First-principles data

At the DFT (r2SCAN) level, Pt3CoZr4Ge4 (space group Pm, #6) shows a volumetric mass density of 10.77 g/cm³, an average nearest-neighbor distance of 2.576 Å, an a of 6.654 Å, a lattice parameter b of 3.958 Å, a c of 7.606 Å and a lattice parameter β (conventional cell) of 90.58 °.
According to DFT (r2SCAN), CrNbW6Ta2 (space group Amm2, #38) has a volumetric mass density of 16.68 g/cm³, an average nearest-neighbor distance of 2.712 Å, an a of 3.173 Å, a lattice parameter b of 4.507 Å, a c of 22.42 Å and a ⟨d⟩ from the Cr site to its 8 NNs of 2.714 Å.
At the hybrid DFT (HSE06) level, ZrCu2BeS4 (space group P1, #1) shows a volumetric mass density of 4.165 g/cm³, an average nearest-neighbor distance of 2.177 Å, an a of 6.044 Å, a lattice parameter b of 6.321 Å and a c of 7.422 Å.
At the DFT (r2SCAN) level, Zn2HgSeTe2 (space group P3m1, #156) shows a volumetric mass density of 6.390 g/cm³, an average nearest-neighbor distance of 2.621 Å, an a of 4.322 Å, a c of 10.69 Å and a ⟨d⟩ from the Hg site to its 4 NNs of 2.746 Å.
According to DFT (PBEsol), HgFeO (space group C2/m, #12) (spins alternating (010) planes) (remark: doubtful: the cells may differ in a second way, such as a distortion that only some of them made, so their differences needn't come from the stated change) has a volumetric mass density of 9.586 g/cm³ and an average nearest-neighbor distance of 2.119 Å.
At the DFT (r2SCAN) level, RuZr3Hf3Sb2 (space group P-62m, #189) shows a volumetric mass density of 9.976 g/cm³, an average nearest-neighbor distance of 2.835 Å, an a of 7.825 Å, a c of 3.621 Å and a ⟨d⟩ from the Ru site to its 6 NNs of 2.640 Å.
According to DFT (PBEsol), Ga4Ti (space group Im-3m, #229) has a volumetric mass density of 5.252 g/cm³, an average nearest-neighbor distance of 2.560 Å, an a of 5.912 Å and a ⟨d⟩ from the Ti site to its 8 NNs of 2.560 Å.
According to DFT (PBEsol), Cu4Ag3Ni (space group P2/m, #10) has a volumetric mass density of 9.972 g/cm³, an average nearest-neighbor distance of 2.595 Å, an a of 4.542 Å, a lattice parameter b of 2.700 Å, a c of 8.843 Å and a lattice parameter β (conventional cell) of 102.2 °.
According to DFT (r2SCAN), SrCaF4 (space group Cmcm) has a volumetric mass density of 3.173 g/cm³, an average nearest-neighbor distance of 2.281 Å, an a of 4.209 Å, a lattice parameter b of 17.28 Å, a c of 5.863 Å and a ⟨d⟩ from the Ca site to its 6 NNs of 2.241 Å.
According to DFT (PBEsol), NiCoIrV (space group Pmmm, #47) has a volumetric mass density of 12.77 g/cm³, an average nearest-neighbor distance of 2.538 Å, an a of 3.547 Å, a lattice parameter b of 3.630 Å, a c of 3.644 Å and a ⟨d⟩ from the Ir site to its 12 NNs of 2.551 Å.
At the DFT (PBEsol) level, Pb2STe (space group Pmc21, #26) shows a volumetric mass density of 6.569 g/cm³, an average nearest-neighbor distance of 2.870 Å, an a of 4.717 Å, a lattice parameter b of 9.681 Å, a c of 6.356 Å and a ⟨d⟩ from the Pb site to its 4 NNs of 2.993 Å.
According to DFT (PBEsol), Pd7Cu (space group Fmmm) has a volumetric mass density of 11.81 g/cm³, an average nearest-neighbor distance of 2.690 Å, an a of 5.429 Å, a lattice parameter b of 7.702 Å, a c of 10.88 Å and a ⟨d⟩ from the Pd site to its 12 NNs of 2.720 Å.
At the DFT (r2SCAN) level, Cu6IrNi (space group P4/mmm, #123) shows a volumetric mass density of 11.15 g/cm³, an average nearest-neighbor distance of 2.522 Å, an a of 5.159 Å, a c of 3.536 Å and a ⟨d⟩ from the Ir site to its 12 NNs of 2.578 Å.
At the rVV10 level, PbSrPI (space group Pmm2, #25) shows a volumetric mass density of 4.242 g/cm³, an average nearest-neighbor distance of 2.913 Å, an a of 4.313 Å, a lattice parameter b of 4.906 Å, a c of 8.375 Å and a ⟨d⟩ from the I site to its 2 NNs of 3.215 Å.
According to DFT (r2SCAN), Zr7Ti (space group Immm, #71) has a volumetric mass density of 6.355 g/cm³, an average nearest-neighbor distance of 2.911 Å, an a of 3.095 Å, a lattice parameter b of 9.873 Å, a c of 11.74 Å and a ⟨d⟩ from the Ti site to its 14 NNs of 3.247 Å.
Measurements on AlTi (tetragonal P4/mmm) find a = 2.831, c = 4.067 Å (phase in multiphase Ta-doped Ti-Al alloy, XRD Rietveld refinement). Measurements on AlTi (γ, P4/mmm) find a density of 3.83 g/cm³. At the DFT (r2SCAN) level, gamma AlTi shows a volumetric mass density of 3.871 g/cm³, an average nearest-neighbor distance of 2.814 Å, an a of 2.814 Å, a c of 4.054 Å and a ⟨d⟩ from the Al site to its 12 NNs of 2.832 Å.